compound; theory; remark; log10 of the forward rate constant in site⁻¹ s⁻¹ at 200 °C and unit coverages; log10 of the forward rate constant in site⁻¹ s⁻¹ at 300 °C and unit coverages; log10 of the forward rate constant in site⁻¹ s⁻¹ at 400 °C and unit coverages
step Al(CH3)2ClI* + Cu* → Al(CH3)ClI* + Cu(CH3)* on the Al-terminated (001) facet of the θ phase of CuAl2; harmonic transition-state theory on RPBE//rev-vdW-DF2; "the surface itself rearranges; the path may rise further; only an estimate, as no saddle converged"; 7.6; 8.4; 8.9